We ran PBE0 on BeCd4Se2Te3 (space group Cm) and found that its lowest zone-center optical phonon frequency (negative if imaginary) is 33.14 cm-1.
When Au3Zn2 (space group Immm) (on the lattice of Au3Cu2) is calculated with GGA-PBEsol, the lowest zone-center optical phonon frequency (negative if imaginary) is 64.66 cm-1.
We ran HSE06+D3(BJ) on HfTiSe2Te2 (space group P3m1) and found that its lowest zone-center optical phonon frequency (negative if imaginary) is 32.74 cm-1.
We ran GGA-PBEsol on NaLiAu2Pb2Te4 (space group P2) (-3% uniaxial strain along [100], other dimensions held) and found that its lowest zone-center optical phonon frequency (negative if imaginary) is 25.23 cm-1.